Relaxed structures from a DFT study of the reaction N-H* + Ti(OiPr)4 → N-Ti(OiPr)3* + iPrOH (first ligand exchange) on AlN(10-10), with one NH2 on each top Al and one H on each top N

They can include metastable forms, forms that only their symmetry keeps from distorting, and reference structures, such as a clean host or a free molecule. Many lattices were held, and may come from another functional. Learned potentials proposed many of the starting structures, and made any amorphous part.

A slab (48 Al, 36 H and 60 N atoms), relaxed in r2SCAN+rVV10 with the first 72 atoms held:
144
Lattice="10.556 0 0 -4.6852 8.7729 0 0 0 35" pbc="T T F"
H 1.182 0.505 6
H 3.919 1.971 6
H 6.657 3.428 6
H -1.161 4.895 6
H 1.577 6.352 6
H 4.315 7.818 6
H 2.739 0.37 6.476
H 5.476 1.83 6.475
H 8.215 3.294 6.476
H 0.396 4.754 6.475
H 3.135 6.218 6.476
H 5.872 7.679 6.476
N 1.778 0.233 6.77
N 4.515 1.695 6.77
N 7.253 3.156 6.771
N -0.566 4.62 6.77
N 2.173 6.081 6.771
N 4.91 7.544 6.77
H 8.093 1.277 7.665
H 0.274 2.738 7.665
H 3.012 4.201 7.665
H 5.75 5.662 7.665
H -2.068 7.125 7.665
H 0.67 8.586 7.665
Al 1.391 0.721 8.49
Al 4.128 2.183 8.49
Al 6.866 3.645 8.49
Al -0.952 5.107 8.49
Al 1.786 6.569 8.49
Al 4.524 8.031 8.49
N 8.298 0.921 8.607
N 0.48 2.384 8.607
N 3.218 3.846 8.607
N 5.956 5.308 8.607
N -1.863 6.77 8.607
N 0.875 8.232 8.607
N 3.023 0.95 9.423
N 5.761 2.412 9.423
N -2.057 3.875 9.423
N 0.681 5.337 9.423
N 3.418 6.799 9.423
N -4.4 8.261 9.423
Al 6.633 0.752 9.457
Al 9.371 2.214 9.457
Al 1.553 3.676 9.457
Al 4.29 5.138 9.457
Al 7.028 6.6 9.457
Al -0.79 8.062 9.457
Al 0.003 0.001 11.213
N 6.924 0.212 11.232
Al 2.741 1.463 11.213
N -0.894 1.674 11.232
Al 5.479 2.925 11.213
N 1.843 3.136 11.232
Al -2.339 4.387 11.213
N 4.581 4.598 11.232
Al 0.398 5.849 11.213
N -3.237 6.06 11.232
Al 3.136 7.311 11.213
N -0.499 7.522 11.232
Al 5.278 0.001 12.131
N 1.648 0.213 12.116
Al 8.016 1.463 12.131
N 4.386 1.676 12.116
Al 0.198 2.925 12.131
N 7.124 3.138 12.116
Al 2.936 4.387 12.131
N -0.694 4.6 12.116
Al 5.673 5.849 12.131
N 2.043 6.062 12.116
Al -2.145 7.311 12.131
N 4.781 7.524 12.116
Al 1.368 0.732 13.904
N 8.295 0.944 13.918
Al 4.106 2.194 13.904
N 0.477 2.407 13.918
Al 6.844 3.656 13.903
N 3.215 3.869 13.918
Al -0.974 5.119 13.904
N 5.952 5.331 13.918
Al 1.764 6.581 13.904
N -1.866 6.793 13.918
Al 4.502 8.043 13.904
N 0.872 8.255 13.919
Al 6.65 0.732 14.819
N 3.014 0.942 14.801
Al -1.169 2.195 14.819
N 5.753 2.404 14.799
Al 1.569 3.657 14.819
N -2.066 3.867 14.8
Al 4.307 5.119 14.819
N 0.673 5.329 14.801
Al -3.511 6.581 14.819
N 3.41 6.791 14.802
Al -0.773 8.043 14.819
N -4.408 8.254 14.802
Al 10.541 0.021 16.577
N 6.933 0.218 16.607
Al 2.722 1.483 16.574
N -0.887 1.681 16.607
Al 5.46 2.946 16.572
N 1.851 3.143 16.607
Al 8.198 4.409 16.573
N 4.588 4.607 16.607
Al 0.381 5.869 16.575
N -3.23 6.069 16.608
Al 3.119 7.331 16.577
N -0.491 7.53 16.608
N 1.651 0.19 17.425
N 4.388 1.654 17.418
N 7.125 3.116 17.418
N -0.693 4.578 17.418
N 2.045 6.038 17.426
N 4.784 7.501 17.427
Al 8.035 1.455 17.537
Al 0.216 2.917 17.536
Al 2.955 4.375 17.539
Al 5.694 5.838 17.54
Al -2.124 7.3 17.54
Al 0.613 8.766 17.537
H 1.444 0.547 18.369
H 4.18 2.013 18.361
H 6.916 3.471 18.361
H -0.9 4.938 18.361
H 1.838 6.393 18.37
H 4.576 7.858 18.37
N 8.414 0.975 19.261
N 0.595 2.44 19.26
N 3.349 3.873 19.255
N 6.085 5.335 19.256
N -1.728 6.796 19.254
N 0.989 8.289 19.261
H 4.312 4.019 19.545
H 7.049 5.471 19.547
H -0.767 6.957 19.546
H 9.376 1.119 19.557
H 1.558 2.566 19.557
H 1.952 8.426 19.558
H 7.814 1.267 20.023
H -0.001 2.732 20.025
H 2.754 4.136 20.031
H 5.493 5.606 20.032
H -2.326 7.045 20.032
H 0.391 8.586 20.023

A slab (48 Al, 12 C, 64 H, 60 N, 4 O and 1 Ti atoms), relaxed in r2SCAN+rVV10 with the first 72 atoms held:
189
Lattice="10.556 0 0 -4.6852 8.7729 0 0 0 35" pbc="T T F"
H 1.182 0.505 6
H 3.919 1.971 6
H 6.657 3.428 6
H -1.161 4.895 6
H 1.577 6.352 6
H 4.315 7.818 6
H 2.739 0.37 6.476
H 5.476 1.83 6.475
H 8.215 3.294 6.476
H 0.396 4.754 6.476
H 3.135 6.218 6.476
H 5.872 7.679 6.476
N 1.778 0.233 6.77
N 4.515 1.695 6.77
N 7.253 3.156 6.771
N -0.566 4.62 6.77
N 2.173 6.081 6.771
N 4.91 7.544 6.77
H 8.093 1.277 7.665
H 0.274 2.738 7.665
H 3.012 4.201 7.665
H 5.75 5.662 7.665
H -2.068 7.125 7.665
H 0.67 8.586 7.665
Al 1.391 0.721 8.49
Al 4.128 2.183 8.49
Al 6.866 3.645 8.49
Al -0.952 5.107 8.49
Al 1.786 6.569 8.49
Al 4.524 8.031 8.49
N 8.298 0.921 8.607
N 0.48 2.384 8.607
N 3.218 3.846 8.607
N 5.956 5.308 8.607
N -1.863 6.77 8.607
N 0.875 8.232 8.607
N 3.023 0.95 9.423
N 5.761 2.412 9.423
N -2.057 3.875 9.423
N 0.681 5.337 9.423
N 3.418 6.799 9.423
N -4.4 8.261 9.423
Al 6.633 0.752 9.457
Al 9.371 2.214 9.457
Al 1.553 3.676 9.457
Al 4.29 5.138 9.457
Al 7.028 6.6 9.457
Al -0.79 8.062 9.457
Al 0.003 0.001 11.213
N 6.924 0.212 11.232
Al 2.741 1.463 11.213
N -0.894 1.674 11.232
Al 5.479 2.925 11.213
N 1.843 3.136 11.232
Al -2.339 4.387 11.213
N 4.581 4.598 11.232
Al 0.398 5.849 11.213
N -3.237 6.06 11.232
Al 3.136 7.311 11.213
N -0.499 7.522 11.232
Al 5.278 0.001 12.131
N 1.648 0.213 12.116
Al 8.016 1.463 12.131
N 4.386 1.676 12.116
Al 0.198 2.925 12.131
N 7.124 3.138 12.116
Al 2.936 4.387 12.131
N -0.694 4.6 12.116
Al 5.673 5.849 12.131
N 2.043 6.062 12.116
Al -2.145 7.311 12.131
N 4.781 7.524 12.116
Al 1.37 0.731 13.912
N 8.294 0.945 13.918
Al 4.105 2.193 13.902
N 0.474 2.402 13.92
Al 6.847 3.655 13.906
N 3.212 3.867 13.915
Al -0.974 5.121 13.899
N 5.955 5.33 13.917
Al 1.766 6.579 13.903
N -1.867 6.796 13.917
Al 4.505 8.046 13.903
N 0.872 8.251 13.92
Al 6.65 0.729 14.815
N 3.021 0.945 14.812
Al 9.385 2.191 14.826
N 5.749 2.397 14.795
Al 1.567 3.65 14.816
N -2.057 3.87 14.796
Al 4.307 5.118 14.809
N 0.671 5.327 14.797
Al -3.514 6.587 14.818
N 3.415 6.794 14.798
Al -0.776 8.044 14.819
N 6.141 8.257 14.816
Al 10.539 0.017 16.603
N 6.939 0.211 16.609
Al 2.731 1.476 16.596
N 9.645 1.668 16.623
Al 5.459 2.945 16.567
N 1.845 3.125 16.599
Al -2.359 4.422 16.564
N 4.579 4.592 16.587
Al 0.377 5.876 16.563
N -3.231 6.078 16.601
Al 3.136 7.331 16.571
N -0.501 7.53 16.609
N 1.655 0.195 17.431
N 7.122 3.141 17.37
N -0.686 4.584 17.42
N 2.056 6.03 17.369
Al 7.985 1.488 17.529
N 4.407 1.647 17.458
Al 0.211 2.893 17.538
Al 2.944 4.364 17.506
Al 5.694 5.802 17.536
Al -2.145 7.306 17.548
N 4.786 7.488 17.457
Al 0.628 8.746 17.528
H 6.899 3.552 18.3
H 1.904 6.264 18.35
H 1.445 0.618 18.354
H 4.335 1.919 18.448
H -0.815 4.855 18.398
H 4.571 7.709 18.439
N 0.521 2.344 19.232
N 6.058 5.143 19.188
N 3.024 4.107 19.292
N -1.902 7.001 19.326
N 0.94 8.241 19.284
N 7.993 1.301 19.373
H 1.665 7.537 19.426
H 0.07 7.834 19.648
H 5.309 4.688 19.698
H 8.613 0.59 19.762
H 8.268 2.189 19.788
H 1.194 2.884 19.769
H 3.456 3.333 19.777
H 6.607 5.693 19.835
H -1.815 6.109 19.795
H -0.145 1.905 19.85
H 3.038 4.906 19.917
H -2.314 7.646 19.992
H 5.855 8.043 20.19
H 2.704 1.359 20.533
H 0.746 5.832 20.519
O 3.255 7.701 20.605
O 5.258 1.772 20.886
Ti 6.578 0.415 21.049
H 7.353 3.693 20.983
H 4.486 6.147 21.081
C 5.572 7.976 21.247
C 4.279 7.177 21.424
H 10.131 0.217 21.643
C 2.991 1.37 21.589
H 4.044 3.245 21.599
C 0.737 5.69 21.603
H -1.173 2.343 21.681
C 4.265 2.183 21.809
H 0.125 4.807 21.816
H 6.406 7.508 21.786
H 3.156 0.338 21.914
H 1.76 5.478 21.921
H -0.825 7.117 21.909
C 7.799 3.752 21.98
H -2.053 4.593 22.006
O 0.969 8.057 22.138
O 7.675 1.34 22.2
H 2.151 1.782 22.161
C 0.178 6.912 22.328
C 8.51 2.454 22.357
H 6.991 3.972 22.682
C 3.934 7.1 22.91
H 3.052 6.485 23.086
C 4.689 2.111 23.273
H 3.734 8.095 23.312
H 5.59 2.696 23.455
H 4.772 6.657 23.458
H 4.892 1.079 23.567
C 9.038 2.491 23.783
C 0.022 6.656 23.82
H 3.885 2.509 23.9
H -0.814 3.319 23.915
H 9.551 1.557 24.024
H -0.666 5.824 23.998
H 0.989 6.414 24.27
H -0.374 7.544 24.318
H 8.208 2.62 24.485

A slab (48 Al, 12 C, 64 H, 60 N, 4 O and 1 Ti atoms), relaxed in r2SCAN+rVV10 with the first 72 atoms held:
189
Lattice="10.556 0 0 -4.6852 8.7729 0 0 0 35" pbc="T T F"
H 1.182 0.505 6
H 3.919 1.971 6
H 6.657 3.428 6
H -1.161 4.895 6
H 1.577 6.352 6
H 4.315 7.818 6
H 2.739 0.37 6.476
H 5.476 1.83 6.475
H 8.215 3.294 6.476
H 0.396 4.754 6.475
H 3.135 6.218 6.476
H 5.872 7.679 6.476
N 1.778 0.233 6.77
N 4.515 1.695 6.77
N 7.253 3.156 6.771
N -0.566 4.62 6.77
N 2.173 6.081 6.771
N 4.91 7.544 6.77
H 8.093 1.277 7.665
H 0.274 2.738 7.665
H 3.012 4.201 7.665
H 5.75 5.662 7.665
H -2.068 7.125 7.665
H 0.67 8.586 7.665
Al 1.391 0.721 8.49
Al 4.128 2.183 8.49
Al 6.866 3.645 8.49
Al -0.952 5.107 8.49
Al 1.786 6.569 8.49
Al 4.524 8.031 8.49
N 8.298 0.921 8.607
N 0.48 2.384 8.607
N 3.218 3.846 8.607
N 5.956 5.308 8.607
N -1.863 6.77 8.607
N 0.875 8.232 8.607
N 3.023 0.95 9.423
N 5.761 2.412 9.423
N -2.057 3.875 9.423
N 0.681 5.337 9.423
N 3.418 6.799 9.423
N -4.4 8.261 9.423
Al 6.633 0.752 9.457
Al 9.371 2.214 9.457
Al 1.553 3.676 9.457
Al 4.29 5.138 9.457
Al 7.028 6.6 9.457
Al -0.79 8.062 9.457
Al 0.003 0.001 11.213
N 6.924 0.212 11.232
Al 2.741 1.463 11.213
N -0.894 1.674 11.232
Al 5.479 2.925 11.213
N 1.843 3.136 11.232
Al -2.339 4.387 11.213
N 4.581 4.598 11.232
Al 0.398 5.849 11.213
N -3.237 6.06 11.232
Al 3.136 7.311 11.213
N -0.499 7.522 11.232
Al 5.278 0.001 12.131
N 1.648 0.213 12.116
Al 8.016 1.463 12.131
N 4.386 1.676 12.116
Al 0.198 2.925 12.131
N 7.124 3.138 12.116
Al 2.936 4.387 12.131
N -0.694 4.6 12.116
Al 5.673 5.849 12.131
N 2.043 6.062 12.116
Al -2.145 7.311 12.131
N 4.781 7.524 12.116
Al 1.367 0.732 13.91
N 8.296 0.944 13.919
Al 4.106 2.194 13.902
N 0.467 2.402 13.925
Al 6.85 3.655 13.906
N 3.211 3.867 13.913
Al -0.974 5.117 13.902
N 5.957 5.331 13.915
Al 1.765 6.581 13.903
N -1.867 6.793 13.915
Al 4.505 8.046 13.904
N 0.873 8.254 13.918
Al 6.654 0.732 14.816
N 3.019 0.944 14.804
Al 9.379 2.184 14.845
N 5.752 2.399 14.793
Al 1.565 3.653 14.814
N -2.057 3.866 14.802
Al 4.307 5.118 14.805
N 0.672 5.329 14.799
Al -3.511 6.586 14.819
N 3.413 6.793 14.797
Al -0.776 8.043 14.812
N 6.144 8.258 14.815
Al 10.537 0.016 16.602
N 6.933 0.211 16.603
Al 2.721 1.482 16.581
Al 5.471 2.947 16.564
N 1.841 3.134 16.598
Al 8.198 4.407 16.573
N 4.584 4.593 16.579
Al 0.379 5.875 16.566
N -3.221 6.072 16.601
Al 3.137 7.337 16.571
N -0.498 7.529 16.602
N 9.634 1.661 16.654
N 1.659 0.192 17.427
N 4.393 1.66 17.433
N 7.131 3.12 17.387
N -0.682 4.583 17.426
N 2.052 6.043 17.387
N 4.795 7.479 17.434
Al 0.21 2.89 17.54
Al 2.949 4.371 17.5
Al 5.696 5.803 17.523
Al -2.135 7.304 17.54
Al 0.616 8.767 17.493
Al 7.974 1.444 17.614
H 1.463 0.624 18.347
H 6.906 3.543 18.31
H 4.298 1.93 18.419
H -0.821 4.841 18.405
H 1.91 6.277 18.37
H 4.61 7.713 18.419
N 0.559 2.361 19.235
N 6.105 5.173 19.173
N 3.059 4.117 19.29
N -1.836 7.025 19.321
N 0.914 8.412 19.294
N 7.928 1.07 19.421
H 1.649 7.728 19.47
H 3.626 3.388 19.708
H 6.746 5.706 19.746
H 0.059 7.985 19.67
H 1.227 2.917 19.763
H 5.397 4.754 19.761
H -1.642 6.151 19.793
H 8.591 1.706 19.871
H -0.048 1.845 19.853
H 3.189 4.952 19.855
H -2.296 7.624 19.996
H -4.261 8.187 20.243
H 3.781 8.296 20.177
H 0.997 5.952 20.519
O 3.853 7.345 20.484
H 7.932 3.994 20.624
H 2.57 1.431 20.842
O 5.082 2.147 20.843
Ti 6.484 0.943 20.871
C 5.972 8.208 21.288
H 5.233 6.201 21.414
H -0.228 0.451 21.531
C 4.841 7.221 21.516
C 1.072 5.947 21.61
H -1.023 2.463 21.716
H 3.771 3.48 21.659
C 8.14 4.082 21.695
C 2.995 1.493 21.849
H -0.522 7.361 21.8
C 4.157 2.474 21.885
H -1.659 4.859 21.853
H 2.125 5.844 21.869
H -3.725 7.98 21.928
O 7.639 1.757 22.05
H 0.537 5.06 21.965
O 1.259 8.356 21.972
H 3.338 0.499 22.151
H 7.214 4.399 22.184
C 0.485 7.21 22.234
C 8.609 2.746 22.258
H 2.199 1.807 22.534
C 4.262 7.385 22.914
H 3.767 8.354 23.015
H 3.535 6.605 23.14
C 4.805 2.533 23.258
H 5.61 3.269 23.279
H 5.227 1.563 23.534
C 8.941 2.827 23.74
C 0.334 7.064 23.742
H 5.068 7.318 23.654
H -0.817 3.554 23.92
H 4.054 2.819 24
H -0.33 6.227 23.985
H 9.267 1.852 24.11
H 1.309 6.884 24.203
H -0.085 7.976 24.173
H 8.055 3.13 24.306

A slab (48 Al, 12 C, 64 H, 60 N, 4 O and 1 Ti atoms), relaxed in r2SCAN+rVV10 with the first 72 atoms held:
189
Lattice="10.556 0 0 -4.6852 8.7729 0 0 0 35" pbc="T T F"
H 1.182 0.505 6
H 3.919 1.971 6
H 6.657 3.428 6
H -1.161 4.895 6
H 1.577 6.352 6
H 4.315 7.818 6
H 2.739 0.37 6.476
H 5.476 1.83 6.475
H 8.215 3.294 6.476
H 0.396 4.754 6.475
H 3.135 6.218 6.476
H 5.872 7.679 6.476
N 1.778 0.233 6.77
N 4.515 1.695 6.77
N 7.253 3.156 6.771
N -0.566 4.62 6.77
N 2.173 6.081 6.771
N 4.91 7.544 6.77
H 8.093 1.277 7.665
H 0.274 2.738 7.665
H 3.012 4.201 7.665
H 5.75 5.662 7.665
H -2.068 7.125 7.665
H 0.67 8.586 7.665
Al 1.391 0.721 8.49
Al 4.128 2.183 8.49
Al 6.866 3.645 8.49
Al -0.952 5.107 8.49
Al 1.786 6.569 8.49
Al 4.524 8.031 8.49
N 8.298 0.921 8.607
N 0.48 2.384 8.607
N 3.218 3.846 8.607
N 5.956 5.308 8.607
N -1.863 6.77 8.607
N 0.875 8.232 8.607
N 3.023 0.95 9.423
N 5.761 2.412 9.423
N -2.057 3.875 9.423
N 0.681 5.337 9.423
N 3.418 6.799 9.423
N -4.4 8.261 9.423
Al 6.633 0.752 9.457
Al 9.371 2.214 9.457
Al 1.553 3.676 9.457
Al 4.29 5.138 9.457
Al 7.028 6.6 9.457
Al -0.79 8.062 9.457
Al 0.003 0.001 11.213
N 6.924 0.212 11.232
Al 2.741 1.463 11.213
N -0.894 1.674 11.232
Al 5.479 2.925 11.213
N 1.843 3.136 11.232
Al -2.339 4.387 11.213
N 4.581 4.598 11.232
Al 0.398 5.849 11.213
N -3.237 6.06 11.232
Al 3.136 7.311 11.213
N -0.499 7.522 11.232
Al 5.278 0.001 12.131
N 1.648 0.213 12.116
Al 8.016 1.463 12.131
N 4.386 1.676 12.116
Al 0.198 2.925 12.131
N 7.124 3.138 12.116
Al 2.936 4.387 12.131
N -0.694 4.6 12.116
Al 5.673 5.849 12.131
N 2.043 6.062 12.116
Al -2.145 7.311 12.131
N 4.781 7.524 12.116
Al 1.366 0.732 13.901
N 8.295 0.942 13.917
Al 4.108 2.193 13.902
N 0.473 2.407 13.917
Al 6.849 3.661 13.901
N 3.213 3.867 13.917
Al -0.969 5.119 13.912
N 5.952 5.333 13.918
Al 1.762 6.581 13.906
N -1.865 6.79 13.918
Al 4.503 8.042 13.907
N 0.871 8.254 13.917
Al 6.65 0.73 14.812
N 3.013 0.937 14.788
Al -1.173 2.196 14.818
N 5.762 2.406 14.79
Al 1.564 3.659 14.817
N -2.066 3.869 14.807
Al 4.304 5.12 14.812
N 0.678 5.336 14.818
Al -3.508 6.581 14.821
N 3.406 6.791 14.807
Al -0.774 8.037 14.818
N -4.408 8.253 14.805
Al -0.006 0.034 16.578
N 6.919 0.206 16.607
Al 2.716 1.486 16.555
N 9.653 1.679 16.603
Al 5.474 2.958 16.556
N 1.837 3.141 16.596
Al 8.203 4.401 16.589
N 4.591 4.608 16.597
Al 0.394 5.861 16.61
N -3.228 6.063 16.61
Al 3.11 7.321 16.584
N -0.487 7.521 16.609
N 1.671 0.185 17.42
N 4.389 1.674 17.355
N 7.126 3.11 17.439
N -0.684 4.561 17.429
N 4.775 7.53 17.404
Al 5.272 0.025 17.492
Al 8.018 1.434 17.533
Al 0.211 2.898 17.538
Al 2.971 4.336 17.539
Al 5.681 5.855 17.506
N 2.066 6.026 17.482
Al -2.123 7.286 17.551
H 4.154 2.015 18.299
H 1.44 0.543 18.36
H 6.911 3.459 18.386
H -0.865 4.962 18.363
H 4.604 7.74 18.391
H 2.008 6.336 18.466
N 0.547 2.308 19.231
N 3.336 3.659 19.198
N -1.829 6.67 19.238
N 8.242 1.029 19.336
N 5.891 5.456 19.267
N 0.672 8.601 19.329
H 9.199 0.767 19.568
H 1.491 2.443 19.581
H 4.279 3.596 19.569
H 5.013 5.28 19.745
H -2.405 5.957 19.663
H 0.616 7.638 19.655
H 4.561 0.301 19.754
H 6.36 6.159 19.829
H 8.086 1.898 19.853
H -0.086 2.518 19.992
H 2.737 3.871 19.985
H -1.341 7.156 19.976
H 0.905 5.109 20.161
O 2.539 7.125 20.615
H 7.746 4.26 20.843
H 5.222 7.785 20.768
Ti 6.817 0.201 21.027
O 6.303 2.084 21
H 3.242 5.293 21.127
H 2.881 0.176 21.227
H 3.814 1.699 21.18
C 1.09 5.305 21.224
C 2.443 5.982 21.443
H 5.334 4.601 21.612
H 0.293 5.956 21.595
H -0.553 1.375 21.721
H 8.751 3.055 21.695
H -3.849 8.205 21.66
C 3.331 0.971 21.836
C 7.888 3.721 21.787
H 1.028 4.349 21.758
C 5.63 8.037 21.751
C 6.619 2.93 22.092
O 0.723 8.541 22.144
O 8.237 0.446 22.155
C 9.628 0.51 22.302
H 2.515 1.475 22.369
C 5.47 3.877 22.418
H 5.47 7.172 22.401
H 4.534 3.333 22.561
H 8.113 4.45 22.574
C 4.338 0.381 22.819
C 2.657 6.234 22.933
H 6.813 2.312 22.985
H 3.616 6.716 23.119
H -1.429 7.311 23.122
H 5.683 4.433 23.337
H 1.87 6.871 23.338
H 4.734 1.199 23.443
H 2.65 5.274 23.461
C -1.007 8.123 23.725
C 9.964 0.751 23.765
H 0.49 0.837 23.906
H 9.489 1.671 24.117
H -1.815 8.574 24.308
H -0.278 7.693 24.416
H 4.911 8.692 24.372

A slab (48 Al, 12 C, 64 H, 60 N, 4 O and 1 Ti atoms), relaxed in r2SCAN+rVV10 with the first 72 atoms held:
189
Lattice="10.556 0 0 -4.6852 8.7729 0 0 0 35" pbc="T T F"
H 1.182 0.505 6
H 3.919 1.971 6
H 6.657 3.428 6
H -1.161 4.895 6
H 1.577 6.352 6
H 4.315 7.818 6
H 2.739 0.37 6.476
H 5.476 1.83 6.475
H 8.215 3.294 6.476
H 0.396 4.754 6.476
H 3.135 6.218 6.476
H 5.872 7.679 6.476
N 1.778 0.233 6.77
N 4.515 1.695 6.77
N 7.253 3.156 6.771
N -0.566 4.62 6.77
N 2.173 6.081 6.771
N 4.91 7.544 6.77
H 8.093 1.277 7.665
H 0.274 2.738 7.665
H 3.012 4.201 7.665
H 5.75 5.662 7.665
H -2.068 7.125 7.665
H 0.67 8.586 7.665
Al 1.391 0.721 8.49
Al 4.128 2.183 8.49
Al 6.866 3.645 8.49
Al -0.952 5.107 8.49
Al 1.786 6.569 8.49
Al 4.524 8.031 8.49
N 8.298 0.921 8.607
N 0.48 2.384 8.607
N 3.218 3.846 8.607
N 5.956 5.308 8.607
N -1.863 6.77 8.607
N 0.875 8.232 8.607
N 3.023 0.95 9.423
N 5.761 2.412 9.423
N -2.057 3.875 9.423
N 0.681 5.337 9.423
N 3.418 6.799 9.423
N -4.4 8.261 9.423
Al 6.633 0.752 9.457
Al 9.371 2.214 9.457
Al 1.553 3.676 9.457
Al 4.29 5.138 9.457
Al 7.028 6.6 9.457
Al -0.79 8.062 9.457
Al 0.003 0.001 11.213
N 6.924 0.212 11.232
Al 2.741 1.463 11.213
N -0.894 1.674 11.232
Al 5.479 2.925 11.213
N 1.843 3.136 11.232
Al -2.339 4.387 11.213
N 4.581 4.598 11.232
Al 0.398 5.849 11.213
N -3.237 6.06 11.232
Al 3.136 7.311 11.213
N -0.499 7.522 11.232
Al 5.278 0.001 12.131
N 1.648 0.213 12.116
Al 8.016 1.463 12.131
N 4.386 1.676 12.116
Al 0.198 2.925 12.131
N 7.124 3.138 12.116
Al 2.936 4.387 12.131
N -0.694 4.6 12.116
Al 5.673 5.849 12.131
N 2.043 6.062 12.116
Al -2.145 7.311 12.131
N 4.781 7.524 12.116
Al 1.369 0.732 13.911
N 8.295 0.944 13.92
Al 4.105 2.194 13.903
N 0.473 2.403 13.92
Al 6.848 3.655 13.904
N 3.211 3.867 13.914
Al -0.97 5.12 13.903
N 5.954 5.331 13.915
Al 1.766 6.582 13.904
N -1.868 6.793 13.915
Al 4.506 8.047 13.905
N 0.871 8.254 13.918
Al 6.648 0.731 14.814
N 3.017 0.946 14.81
Al -1.168 2.189 14.828
N 5.752 2.4 14.794
Al 1.566 3.653 14.816
N -2.058 3.866 14.794
Al 4.305 5.119 14.806
N 0.678 5.332 14.802
Al -3.514 6.584 14.817
N 3.415 6.796 14.799
Al -0.778 8.044 14.815
N -4.411 8.257 14.82
Al -0.008 0.015 16.608
N 6.931 0.209 16.608
Al 2.733 1.483 16.592
N 9.652 1.663 16.628
Al 5.458 2.947 16.564
N 1.837 3.131 16.601
Al -2.35 4.416 16.563
N 4.57 4.596 16.584
Al 0.381 5.877 16.575
N -3.237 6.069 16.597
Al 3.136 7.335 16.573
N -0.505 7.529 16.599
N 1.668 0.191 17.443
N 4.408 1.652 17.441
N 7.126 3.132 17.38
N -0.68 4.58 17.411
N 2.054 6.063 17.408
Al 7.988 1.472 17.526
Al 0.202 2.908 17.545
Al 2.931 4.374 17.504
Al 5.69 5.798 17.525
Al -2.136 7.284 17.543
N 4.792 7.487 17.458
Al 0.61 8.748 17.518
H 6.932 3.524 18.318
H 1.495 0.572 18.385
H 4.294 2.011 18.401
H -0.866 4.957 18.353
H 1.979 6.322 18.397
H 4.565 7.695 18.439
N 3.12 3.945 19.244
N 5.98 5.108 19.187
N -1.893 6.659 19.24
N 0.47 2.363 19.263
N 0.744 8.26 19.307
N 8.017 1.203 19.359
H 5.292 4.425 19.502
H 0.575 7.273 19.49
H -2.529 5.941 19.57
H 8.676 0.509 19.709
H -0.171 1.71 19.693
H 2.623 3.173 19.663
H 8.267 2.083 19.808
H -0.027 8.73 19.783
H 0.723 3.036 19.976
H 3.279 4.651 19.952
H 6.187 5.698 19.98
H -1.668 7.255 20.026
H 5.894 7.992 20.175
H 2.861 1.291 20.39
O 3.291 7.568 20.617
O 5.43 1.677 20.863
H 0.045 5.677 20.939
Ti 6.685 0.246 21.046
H 7.348 3.488 21.047
H 4.566 6.041 21.03
C 5.615 7.892 21.232
H 1.787 5.644 21.293
H 4.186 3.181 21.416
C 4.346 7.054 21.404
C 3.123 1.317 21.454
H -1.061 2.163 21.637
H 10.154 0.119 21.651
C 4.389 2.136 21.701
C 0.792 5.607 21.74
H 6.467 7.435 21.749
H 3.279 0.292 21.802
H -1.886 4.384 21.837
H 2.263 1.731 21.994
C 7.932 3.586 21.966
O 7.803 1.16 22.192
H 0.66 4.641 22.241
O 0.988 7.982 22.159
C 8.637 2.279 22.329
H -1.519 6.927 22.436
C 0.621 6.753 22.733
H 7.24 3.889 22.757
C 4.019 6.905 22.888
H 3.226 6.172 23.039
C 4.744 2.122 23.184
C -0.805 6.823 23.261
H 3.707 7.859 23.319
H 5.637 2.717 23.377
H 4.904 6.546 23.426
H 4.936 1.103 23.526
H 1.289 6.576 23.591
C 9.191 2.315 23.746
H 3.917 2.543 23.767
H -1.055 5.907 23.805
H -0.685 3.164 23.877
H -0.929 7.674 23.935
H 9.735 1.394 23.97
H 8.369 2.413 24.46
